[PBE0-D3(BJ)/SMD//B3LYP-D4] the aqueous oxidation of the Ge-H bond of GeH(GeH3)F-H (a cluster model of germanium) by peracetic acid, 3 further explicit waters, etchant at 1 mol/L, multistep oxidation (remark: this method missed its lab check; no saddle was found, so a constrained structure stands in for it): ΔG of TS1 for Ge-O bond formation at 25 °C with respect to the separate reactants = 32.4 kJ mol⁻¹
[r²SCAN+rVV10] clean Ru(0001), reaction HfCp(OMe)3 → C8H13HfO3* + H* (by C-H scission; HfCp(OMe)3 = (cyclopentadienyl)trimethoxohafnium) at a full inhibitor layer of (dimethylamino)trimethylsilane (bound by SiMe3(NMe2) → SiC5H14N* + ½ H2; 1.9 per nm²), 1.57 nm² cell (remark: the inhibitors move aside, over an unknown barrier): C–H distance between the reacting atoms in the transition state = 1.49 Å, H–Ru distance between the reacting atoms in the transition state = 1.63 Å, C–Ru distance between the reacting atoms in the transition state = 2.28 Å
[HSE06 on r²SCAN geometries] amorphous InGaZnO4, Ga atom (bonded to 5 O; 3.45 Å from the defect) at an O vacancy holding one H (charge -1; as H on metal; the missing O was bonded to 2 Ga and 1 Zn; nearest metals In at 2.0 Å, In at 2.1 Å, In at 2.4 Å, Ga at 2.8 Å and Ga at 3.5 Å) (remark: such values missed their lab check; a learned potential made the glass; it may ionize in a larger cell; metals trap two of the electrons, and in HSE06 such forms are almost never as stable as charge +1): ⁷¹Ga quadrupole coupling constant (C_Q) = -13.8 MHz
[r²SCAN+rVV10] vacuum-separated Hf₀.₅Zr₀.₅O₂ (010) slab containing 6 cation planes and constructed from the non-centrosymmetric orthorhombic structure (space group Pca2_1), polar axis c, Hf and Zr in alternate planes, with 1 HF taken up on each face per 27 Å² cell (remark: not checked against measurements): ⟨q_Bader⟩ of cations in cation layer 1 (surface layer = 1, average of both faces) = 2.64 e, ⟨q_Bader⟩ of cations in cation layer 2 (surface layer = 1, average of both faces) = 2.66 e, ⟨q_Bader⟩ of cations in cation layer 3 (surface layer = 1, average of both faces) = 2.67 e
[ωB97X-D3(BJ)] gaseous ZnEt(nPr), name: ethyl(propyl)zinc: ZPVE = 4.304 eV
[optB88-vdW//r²SCAN+rVV10] β-Si₃N₄(0001) with 6.0 × 10¹⁴ cm⁻² OH and 6.0 × 10¹⁴ cm⁻² NH, reaction O-H* + Hf(NMe2)4 → O-Hf(NMe2)3* + HNMe2 (Hf(NMe2)4 = tetrakis(dimethylamido)hafnium), 1.50 nm² cell (remark: not checked against measurements; the slab has a lower form): reaction energy from the separated reactants to the adsorbed products = -2.01 eV, overall reaction energy, separated reactants to separated products = -1.69 eV, ΔE_des (gaseous product) = 0.32 eV
[optB88-vdW//r²SCAN+rVV10] clean Cu(111), Hf(NO3)4 adsorbed on a full inhibitor layer of acetic acid (bound by AcOH → C2H3O2* + ½ H2; 6.7 per nm²), 1.48 nm² cell (remark: not checked against measurements; the adsorbed precursor has a lower state, perhaps behind a barrier): molecular adsorption energy, E(surface + molecule) − E(surface) − E(molecule) = -0.79 eV
[ωB97M-V/SMD//B3LYP-D4] the aqueous cleavage of the Ge-H bond of GeH(GeH3)2-H (a cluster model of germanium) by water, 3 further explicit waters, in pure water, direct path with no adduct (remark: this method missed its lab check; ωB97M-V's barriers for Ge and SiGe are far above those from measured etch rates): effective activation Gibbs energy at 25 °C (maximum rise above the lowest preceding minimum, reactants included) = 189.2 kJ mol⁻¹, decadic logarithm of the Eyring–Polanyi rate per bond in s⁻¹ at 25 °C in neat water = -20.4
[RPA on r²SCAN's orbitals] an extra Na atom in hydrogenated amorphous carbon (a-C:H) with 36% H, charge +1, mean over cells (remark: not checked against measurements; the glass is a bond-switching model; from 1 of 2 cells): barrier change versus r2SCAN for 10 Å migration from the most stable site = 0.00 eV
[PBE0-D3(BJ)//ωB97X-D3(BJ)] reaction SnFBr₂(g) → SnBr₂(g) + F(g) (remark: not checked against measurements): BDE at 0 K = 2.94 eV
[r²SCAN+rVV10] unsupported 5-cation-layer HfO₂ (-111) slab cleaved from the monoclinic P21/c phase, with 1 × (O replaced by 2 Cl) on each face per 44 Å² cell (remark: not checked against measurements): ⟨q_Bader⟩ of cations in cation layer 1 (surface layer = 1, average of both faces) = 2.62 e, ⟨q_Bader⟩ of cations in cation layer 2 (surface layer = 1, average of both faces) = 2.66 e, ⟨q_Bader⟩ of cations in cation layer 3 (surface layer = 1, average of both faces) = 2.65 e
[RPBE at r²SCAN's lattice] monoclinic Ga₂O₃, Si_Ga defect, charge +1, at a 4-fold site of Ga, Cs symmetry, local vibrational mode: the 3rd highest of 4 (remark: its lab check passed, but had no case like this; may lie within the host's longitudinal optical band): wave number within the harmonic approximation = 845 cm^-1